tetragonal Ru<sub>2</sub>Ge<sub>3</sub>, (001)-plane biaxial strain: +1.5% by DFT-r2SCAN => calculated smallest direct gap 0.343 eV [experiment: unstrained Ru2Ge3 (tetragonal high-temperature phase, P-4c2): band gap = 0.34 eV (high-temperature phase, gap derived from resistivity, resistivity vs temperature)]
SrBi<sub>2</sub>S<sub>6</sub> (space group P-31m, No. 162) by mBEEF => calculated smallest direct gap 0.474 eV
TiSiC<sub>2</sub> (space group P3m1, No. 156) by N12 => calculated smallest direct gap 0.879 eV
ordered ZnMnS<sub>1.5</sub>Te<sub>0.5</sub> (space group Pm, No. 6) by HSEsol => calculated smallest direct gap 1.129 eV, largest spin moment on one atom 4.369 μB
ordered Hf<sub>0.5</sub>Zr<sub>0.5</sub>SeTe (space group Cm, No. 8), +3% (100) biaxial strain, out-of-plane dimension fixed by rVV10 (remark: doubtful: the gap is so narrow that the bands may be crossed or inverted) => calculated smallest direct gap 0.093 eV
Ag<sub>2</sub>Pb<sub>2</sub>S<sub>3</sub> (space group C2/m, No. 12), same cell size and shape as Na<sub>2</sub>Pb<sub>2</sub>S<sub>3</sub> by DFT-HSE06 => calculated smallest direct gap 1.623 eV
KTe (space group P6<sub>3</sub>/mmc, No. 194) by DFT (LDA) => calculated smallest direct gap 0.519 eV
CdSiS<sub>3</sub> (space group R-3, No. 148) by GW (G0W0@r2SCAN) => calculated smallest direct gap 2.768 eV
BiInO<sub>3</sub> (space group R3c, No. 161) by rSCAN => calculated smallest direct gap 3.707 eV
HgGeF<sub>6</sub> (space group R-3, No. 148) by DD-RSH-CAM => calculated smallest direct gap 8.638 eV
ordered Sc<sub>0.5</sub>In<sub>0.5</sub>N (space group Pmmn, No. 59), ε_[001] = -2%, uniaxial by DD-r2SCANH => calculated smallest direct gap 3.371 eV
In2Al3N5 (space group I-4m2) by r2SCAN+D4 => calculated smallest direct gap 1.538 eV
CsScSe<sub>2</sub> (space group C2/c, No. 15) by evGW@r2SCAN => calculated smallest direct gap 5.081 eV
CdI2-type SiS<sub>2</sub>, +3.6% [11-20]/[0001] shear strain by DD-r2SCANH => calculated smallest direct gap 3.120 eV
MgCN<sub>2</sub> (space group R-3m, No. 166), under 12 GPa by HSE06@PBE => calculated smallest direct gap 6.217 eV
CsAgO<sub>2</sub> (space group C2/c, No. 15) by HSEsol+SOC => calculated smallest direct gap 3.248 eV